Simulation summary

## orthorhombic GeO (Pca2<sub>1</sub>)
LDA results
remark: doubtful
effective mass of electrons: 0.87 m0

## trigonal RhTeBr (P3m1)
MGGAC results
effective mass of electrons: 0.90 m0

## tetragonal Cs<sub>2</sub>TeCl<sub>4</sub>Br<sub>2</sub> (I4/mmm)
LDA results
effective mass of electrons: 0.60 m0

## monoclinic Zr<sub>2</sub>HfBa<sub>2</sub>O<sub>8</sub> (C2/m)
OFR2 results
effective mass of electrons: 1.18 m0

## In3AlGaP2As3 (Pm)
MGGAC results
effective mass of electrons: 0.15 m0

## triclinic NiSeS<sub>5</sub>F<sub>2</sub> (P1)
BEEF-vdW results
effective mass of electrons: 1.31 m0

## WMo2SSe5 (Cm), sheet, 2 layers
r²SCAN+D3(BJ) results
effective mass of electrons: 0.48 m0

## trigonal BiZnSrH (P3m1)
r2SCAN results
effective mass of electrons: 0.06 m0

## rhombohedral AgK<sub>2</sub>Rb<sub>3</sub>Sb<sub>2</sub> (R-3m)
r2SCAN results
effective mass of electrons: 0.20 m0

## monoclinic Pb3SSeTe (#12)
LDA results
remark: doubtful
effective mass of electrons: 0.13 m0

## Sr6SiGeN6 (R3)
r2SCAN results
effective mass of electrons: 1.21 m0

## SrCa8Bi6 (R-3)
HISS+SOC results
effective mass of electrons: 0.11 m0

## triclinic PbMgTeSe (P-1)
HSE06 results
effective mass of electrons: 0.25 m0

## monoclinic HfZnMgO<sub>4</sub> (Cm)
r2SCAN results
effective mass of electrons: 0.42 m0

## monoclinic AuCNS (C2/c)
PBEsol results
effective mass of electrons: 0.46 m0

## In2Al3GaSe6 (Cm)
rev-vdW-DF2 results
effective mass of electrons: 0.28 m0

## rhombohedral UO<sub>2</sub>F<sub>2</sub> (R-3m), ultrathin sheet, 2 layers
SOGGA results
remark: doubtful
effective mass of electrons: 8.19 m0

## monoclinic Be<sub>5</sub>MnTe<sub>6</sub> (Cm)
r2SCAN results
effective mass of electrons: 0.62 m0

## tetragonal Al<sub>3</sub>AgAs<sub>2</sub>Te<sub>2</sub> (P-4m2)
HSE06 results
effective mass of electrons: 0.38 m0

## Mg2CdHgTe2Se2 (P1)
HLE17 results
effective mass of electrons: 0.19 m0

## orthorhombic In<sub>4</sub>CuLiP<sub>2</sub>S<sub>4</sub> (Pmn2<sub>1</sub>)
r2SCAN results
effective mass of electrons: 0.12 m0

## BiInTeS2 (Pm)
HSE06+D3(BJ) results
effective mass of electrons: 0.27 m0

## triclinic HgZn<sub>5</sub>S<sub>6</sub> (P1)
rVV10 results
effective mass of electrons: 0.14 m0

## monoclinic Cd<sub>3</sub>Mg<sub>2</sub>STe<sub>4</sub> (Cm)
r2SCAN results
effective mass of electrons: 0.15 m0

## rhombohedral Rb<sub>4</sub>CsI<sub>5</sub> (R-3m)
PBEsol results
effective mass of electrons: 0.33 m0

## monoclinic ordered Mg0.5Zn0.5Te0.125S0.125Se0.75 (Cm, #8)
PBEsol results
effective mass of electrons: 0.14 m0

## monoclinic SnMgLi<sub>2</sub>Se<sub>2</sub>S<sub>2</sub> (Pc)
PBEsol results
effective mass of electrons: 0.33 m0

## tetragonal PH<sub>4</sub>Br (P4/nmm), ultrathin sheet, 1 layer
GLLB-SC results
effective mass of electrons: 1.14 m0

## ZnGa2SeTe3 (P1)
PBEsol results
effective mass of electrons: 0.18 m0

## La4Cs4Se3STe4 (R3m)
r²SCAN+D4 results
effective mass of electrons: 0.58 m0

## monoclinic Ru<sub>2</sub>NaKO<sub>6</sub> (C2/c)
r2SCAN results
remark: not the ground state; doubtful
effective mass of electrons: 4.40 m0

## monoclinic SnSr<sub>2</sub>Ba<sub>2</sub>S<sub>5</sub> (Cm)
r2SCAN results
remark: doubtful
effective mass of electrons: 0.29 m0